[PBE+D3(BJ)] NbSSe (P-6m2), neutral S-on-Se antisite, 24-atom cell: average displacement of first-nearest-neighbor atoms away from the defect site = -0.035 Å, largest host-atom relaxation distance = 0.035 Å
[r2SCAN] stishovite (silica), neutral Si monovacancy (VSi), periodic cell with 24 atoms: average displacement of first-nearest-neighbor atoms away from the defect site = 0.117 Å, largest host-atom relaxation distance = 0.141 Å
[r2SCAN] cubic rubidium zinc fluoride, neutral Zn monovacancy (VZn), periodic cell with 35 atoms: average displacement of first-nearest-neighbor atoms away from the defect site = 0.272 Å, largest host-atom relaxation distance = 0.275 Å
[r2SCAN+D3(BJ)] SnTiSe2Te2 (Pm), neutral Se monovacancy (VSe) (next to 2 Sn and 1 Ti), periodic cell with 24 atoms: average displacement of first-nearest-neighbor atoms away from the defect site = -0.026 Å, largest host-atom relaxation distance = 0.499 Å
[r2SCAN] ordered In0.5Al0.5Sb (P3m1), neutral In on the Al site (InAl), periodic cell with 36 atoms: average displacement of first-nearest-neighbor atoms away from the defect site = 0.120 Å, largest host-atom relaxation distance = 0.126 Å
[PBEsol] SnSi2C3 (I-4m2), neutral Sn on the Si site (SnSi), periodic cell with 30 atoms: average displacement of first-nearest-neighbor atoms away from the defect site = 0.211 Å, largest host-atom relaxation distance = 0.228 Å
[PBE] Pd6GeSi2 (P3), neutral Ge on the Si site (GeSi) (site 2 of 2), periodic cell with 27 atoms: average displacement of first-nearest-neighbor atoms away from the defect site = 0.041 Å, largest host-atom relaxation distance = 0.061 Å
[LDA] Al2W3HfC2 (P3m1), neutral Hf on the W site (HfW) (site 3 of 3), periodic cell with 32 atoms: average displacement of first-nearest-neighbor atoms away from the defect site = 0.027 Å, largest host-atom relaxation distance = 0.080 Å
[PBEsol] rock salt chromium nitride (Fm-3m), neutral N monovacancy (VN), periodic cell with 32 atoms (remark: not the ground state; doubtful): average displacement of first-nearest-neighbor atoms away from the defect site = 0.106 Å, largest host-atom relaxation distance = 0.106 Å
[rev-vdW-DF2] WSeTe (P-6m2), neutral Te on the Se site (TeSe) (site 1 of 2), periodic cell with 36 atoms: average displacement of first-nearest-neighbor atoms away from the defect site = 0.097 Å, largest host-atom relaxation distance = 0.098 Å
[PBEsol] In4Al4As3Sb5 (Cm), neutral As-on-Al antisite (next to 4 Sb), 48-atom cell: average displacement of first-nearest-neighbor atoms away from the defect site = 0.102 Å, largest host-atom relaxation distance = 0.106 Å
[PBEsol] zirconium silicon sulfide (ZrSiS) (P4/nmm), neutral Si monovacancy (VSi), (001)-oriented, in-plane biaxial strain of -2.4%, supercell size 24 atoms: average displacement of first-nearest-neighbor atoms away from the defect site = -0.074 Å, largest host-atom relaxation distance = 0.074 Å
[PBEsol] In2CuLiTe4 (I-4), neutral Li on the Cu site (LiCu), (001)-oriented, in-plane biaxial strain of +2%, supercell size 32 atoms: average displacement of first-nearest-neighbor atoms away from the defect site = 0.124 Å, largest host-atom relaxation distance = 0.126 Å
[PBEsol] rubidium hydride (RbH) (I4/mmm), neutral Rb monovacancy (VRb), (001)-oriented, in-plane biaxial strain of -2%, supercell size 32 atoms: average displacement of first-nearest-neighbor atoms away from the defect site = 0.188 Å, largest host-atom relaxation distance = 0.225 Å
[PBE] AlGa2As3 (Pm), neutral Ga on the Al site (GaAl) (site 2 of 2), periodic cell with 24 atoms: average displacement of first-nearest-neighbor atoms away from the defect site = 0.012 Å, largest host-atom relaxation distance = 0.013 Å
[PBE] Suzuki phase CdNa6Cl8, neutral Na monovacancy (VNa), periodic cell with 30 atoms: average displacement of first-nearest-neighbor atoms away from the defect site = 0.081 Å, largest host-atom relaxation distance = 0.104 Å
[PBE+D3(BJ)] gamma-gallium selenide, neutral Ga on the Se site (GaSe) (site 1 of 2), (0001)-oriented, in-plane biaxial strain of +2%, supercell size 28 atoms: average displacement of first-nearest-neighbor atoms away from the defect site = 0.086 Å, largest host-atom relaxation distance = 0.153 Å
[PBE] Ga2InAs3 (P3m1), neutral Ga on the As site (GaAs) (next to 3 Ga and 1 In), periodic cell with 24 atoms: average displacement of first-nearest-neighbor atoms away from the defect site = 0.020 Å, largest host-atom relaxation distance = 0.067 Å
[r2SCAN] Al8As7Sb (Pm), neutral Al-on-As antisite (site 6 of 7), 32-atom cell: average displacement of first-nearest-neighbor atoms away from the defect site = 0.099 Å, largest host-atom relaxation distance = 0.163 Å
[r2SCAN] CdO (Fm-3m), neutral Cd vacancy, 32-atom cell: average displacement of first-nearest-neighbor atoms away from the defect site = 0.165 Å, largest host-atom relaxation distance = 0.165 Å
[r2SCAN] Pt2Th (Fd-3m), neutral Th monovacancy (VTh), periodic cell with 24 atoms: average displacement of first-nearest-neighbor atoms away from the defect site = -0.099 Å, largest host-atom relaxation distance = 0.617 Å
[PBEsol] ZnIrHfCa (F-43m), neutral Ir on the Zn site (IrZn), periodic cell with 32 atoms: average displacement of first-nearest-neighbor atoms away from the defect site = -0.039 Å, largest host-atom relaxation distance = 0.099 Å
[PBEsol] C54 titanium disilicide, neutral Si monovacancy (VSi), periodic cell with 36 atoms: average displacement of first-nearest-neighbor atoms away from the defect site = -0.025 Å, largest host-atom relaxation distance = 0.110 Å
[PBEsol] Mo2RuCo (P4/mmm), neutral Ru-on-Mo antisite, 32-atom cell: average displacement of first-nearest-neighbor atoms away from the defect site = -0.025 Å, largest host-atom relaxation distance = 0.053 Å
[PBE] Mg2Cd4S5Te (P3m1), neutral Te monovacancy (VTe), periodic cell with 48 atoms: average displacement of first-nearest-neighbor atoms away from the defect site = -0.247 Å, largest host-atom relaxation distance = 0.488 Å
[r2SCAN] CdAg3 (P63/mmc), neutral Ag monovacancy (VAg), periodic cell with 24 atoms: average displacement of first-nearest-neighbor atoms away from the defect site = -0.036 Å, largest host-atom relaxation distance = 0.115 Å
[PBEsol] AgPtMg2 (P4/mmm), neutral Pt monovacancy (VPt), periodic cell with 32 atoms: average displacement of first-nearest-neighbor atoms away from the defect site = -0.031 Å, largest host-atom relaxation distance = 0.079 Å
[PBE] ordered Ga0.5Al0.5N (Cm), neutral Al monovacancy (VAl) (site 1 of 2), -3.6% biaxial strain in the (100) plane (hexagonal {0001}), 32-atom supercell: average displacement of first-nearest-neighbor atoms away from the defect site = 0.198 Å, largest host-atom relaxation distance = 0.274 Å
[PBE] GaAl2La3O9 (P-3m1), neutral La monovacancy (VLa) (site 1 of 2), periodic cell with 45 atoms: average displacement of first-nearest-neighbor atoms away from the defect site = 0.122 Å, largest host-atom relaxation distance = 0.141 Å
[PBE] Co3Fe2 (I4/mmm), neutral Fe on the Co site (FeCo) (14-fold site), periodic cell with 25 atoms: average displacement of first-nearest-neighbor atoms away from the defect site = 0.001 Å, largest host-atom relaxation distance = 0.019 Å
[r2SCAN] spinel cadmium chromium sulfide (Fd-3m), neutral S monovacancy (VS), periodic cell with 28 atoms: average displacement of first-nearest-neighbor atoms away from the defect site = -0.226 Å, largest host-atom relaxation distance = 0.950 Å
[PBE] ordered BaZr0.5Ti0.5O3 (Fm-3m), neutral Zr monovacancy (VZr), periodic cell with 40 atoms: average displacement of first-nearest-neighbor atoms away from the defect site = 0.128 Å, largest host-atom relaxation distance = 0.136 Å